Computed values

the reaction Al(N(CH3)2)3* + RuCl4* → Al(N(CH3)2)3Cl* + RuCl3* on Al/Ru-terminated RuAl(110)
functional: RPBE//rev-vdW-DF2
remark: this method puts whole depositions too far uphill
reaction energy (each species adsorbed separately): 0.87 eV

ordered Sc₀.₁₂₅Al₀.₈₇₅N (space group No. 8), Ba replacing Al (Ba_{Al}), chemically ordered alloy, 2a site, 4 N neighbors, mean bond length 1.91 Å
functional: HSE
distance from the Ba atom to its nearest neighbour, N (charge +3): 2.40 Å
displacement of the Ba atom from the lattice site (charge +3): 0.03 Å
distance from the Ba atom to its nearest neighbour, N (charge +2): 2.39 Å
displacement of the Ba atom from the lattice site (charge +2): 0.15 Å
distance from the Ba atom to its nearest neighbour, N (charge +1): 2.37 Å
displacement of the Ba atom from the lattice site (charge +1): 0.19 Å

reaction MoH2Cp2* → MoHCp2* + H* on Mo(110) precovered with 11.4 H per nm², 1.75 nm² surface supercell
functional: rev-vdW-DF2
remark: this method missed its lab check on clean surfaces' barriers
energy of the transition state relative to the gas-phase reactant: -3.42 eV
energy of the transition state less that on the clean surface, both relative to the gas: 1.07 eV

fluorinated monoclinic HfO2(-111), with 18.3 F per nm², then modified (O replaced by 2 F: 2.3 per nm²), recoil ejection of HfF4 from the surface, HfF₄ kicked as a unit along the outward surface normal, shared ligands included, bound by 3 Hf-F and 2 F-Hf bonds, Hf 1.52 Å below the topmost atom, 1.31 nm² supercell, T = 0 K
functional: PBEsol on r²SCAN geometries
remark: not checked against measurements
frozen-atom removal energy (to take neutral HfF4 far away with every atom frozen): 10.01 eV

aqueous conversion of [Cd(C3H4N2)2(H2O)4]²⁺ (octahedral, singlet, ligand bound by 2 ring N, protonated at ring N ×2) to [Cd(C3H4N2)2(H2O)5]²⁺ (pentagonal bipyramidal, singlet, ligand bound by 2 ring N, protonated at ring N ×2), balanced by liquid water; ligand, in any protonation state: imidazole
functional: PBE0-D3(BJ)/SMD//B3LYP-D4 with no outer waters
remark: not checked against measurements
standard Gibbs energy change at 25 °C: 13.8 kJ/mol

amorphous indium zinc oxide with an atomic In:Zn ratio of 1:5, Zn atom (bonded to 4 O; 3.79 Å from the defect) at an O vacancy (charge +2; the missing O was bonded to 1 In and 2 Zn; nearest metals In at 2.1 Å, Zn at 2.3 Å, Zn at 2.4 Å, Zn at 3.1 Å and Zn at 3.1 Å)
functional: HSE06 on r²SCAN geometries
remark: such values missed their lab check; a learned potential made the glass
quadrupole coupling C_Q of ⁶⁷Zn: 33.7 MHz

a single Ru adatom at a close-packed step of Ag(100)
functional: transition-state theory on r²SCAN+rVV10
remark: this method missed its lab check on barriers; the adatom is metastable, as it's lower once it enters or rearranges the surface
rate per path of descending the step by a hop (25 °C): 1.6e-06 s⁻¹
rate per path of descending the step by a hop (100 °C): 0.0080 s⁻¹
rate per path of descending the step by a hop (250 °C): 130 s⁻¹
rate per path of descending the step by a hop (400 °C): 29000 s⁻¹

WF₆/TiO₂-terminated tetragonal SrTiO₃(001) (clean), coverage 0.83 per nm², reacted: split into WOF5 (with O from the surface, on Ti) and F (on Sr and Ti), 1 W-F bond opened
functional: rev-vdW-DF2//r²SCAN+rVV10
remark: not checked against measurements; the real surface's reconstruction is left out; other products may be lower
reactive adsorption energy from the gas (negative if exothermic): -2.55 eV

protonolysis reaction TaHBr₄(g) + H₂(g) → TaH₂Br₃(g) + HBr(g)
functional: r²SCAN-D4//ωB97X-D3(BJ)
remark: the same calculation in ωB97M-V missed its lab check on activation energies; the saddle lies below the separated products
activation enthalpy at 298 K (from separated reactants, singlet path): 134.2 kJ/mol

HF-mediated Ge–Si bond scission in the SiGe model cluster Ge(SiH₃)(OH)₂-SiH₃ in water, 1 extra explicit H2O, etchant concentration 1 mol/L, direct, adduct-free
functional: LC-ωPBE-D3(BJ)/SMD//B3LYP-D4
remark: this method missed its lab check; the change with temperature is unreliable; ωB97M-V's barriers for Ge and SiGe are far above those from measured etch rates
log10 of the Eyring rate per bond in s⁻¹ (80 °C, 1 mol/L of etchant): -17.7

the gas-phase dissociation TiEt4 → TiEt3 + C2H5
functional: ωB97M-V//ωB97X-D3(BJ)
remark: not checked against measurements
bond dissociation energy at 0 K: 2.49 eV

reaction IrCp(CO)2* → Ir(CO)2* + (Cp)* on Ir(111) precovered with 5.0 O per nm², 1.61 nm² surface supercell
functional: optB88-vdW//rev-vdW-DF2
remark: the same calculation in rev-vdW-DF2 missed its lab check on clean surfaces' barriers; an adsorbate's ring lies on the surface, and has nearly left its metal; DFT didn't follow the whole path
activation barrier from the adsorbed reactant: 0.44 eV

cubic AsGa, Os replacing Ga (Os_{Ga}), total spin moment of 1 μB in the 0 charge state and 2 μB in the -1 charge state
functional: DD-r²SCAN
remark: the spin is unsure; such values missed their lab check
relaxation energy (charge 0, from the geometry of charge -1): 0.15 eV
Huang Rhys factor (charge 0, from the geometry of charge -1): 10
effective phonon energy (charge 0, along the 0/-1 configuration coordinate): 13 meV
relaxation energy (charge -1, from the geometry of charge 0): 0.14 eV
Huang Rhys factor (charge -1, from the geometry of charge 0): 10
effective phonon energy (charge -1, along the 0/-1 configuration coordinate): 13 meV

amorphous indium zinc oxide with an atomic In:Zn ratio of 5:1, O atom (of a hydroxyl; neighbours In at 2.16 Å (which has 6 O), In at 2.25 Å (5 O); H at 0.981 Å; 0.98 Å from the defect) at interstitial H (charge +1; as a hydroxyl; nearest metals In at 2.6 Å, In at 2.6 Å, In at 2.6 Å, In at 2.8 Å and In at 3.4 Å), 1 eV smearing, energy calibration from the experimental ZnO peak position
functional: r²SCAN with half a core hole
remark: not checked against measurements; a learned potential made the glass
peak cross-section of the O K-edge absorption (1st of 3 peaks): 0.76 Mb
peak cross-section of the O K-edge absorption (2nd of 3 peaks): 1.30 Mb
peak cross-section of the O K-edge absorption (3rd of 3 peaks): 0.49 Mb

ferroelectric Pca2_1 HfO₂(001) film sandwiched between Mo(110) electrodes under short-circuit conditions, 8 cation planes thick, bcc Mo strained to fit the film, abrupt single-domain model, polarization counted from cubic fluorite, with 1/2 N added for each outermost cation at its top interface, at the bottom electrode
functional: RPBE on r²SCAN+rVV10 geometries
remark: the same calculation in r2SCAN+rVV10 missed its lab check; includes any change in the interface's bonding
change in the electron barrier on polarization switching (pointing away from the electrode minus toward it): -0.45 eV

one Ni adatom at the A step of Hf(0001), the step with a square microfacet
functional: transition-state theory on r²SCAN+rVV10 with PBEsol's prefactor
remark: this method missed its lab check on barriers; the slab's magnetism may be an artefact
rate per path of descending the step by a hop (25 °C): 5e-11 s⁻¹
rate per path of descending the step by a hop (100 °C): 1.9e-06 s⁻¹
rate per path of descending the step by a hop (250 °C): 0.33 s⁻¹
rate per path of descending the step by a hop (400 °C): 260 s⁻¹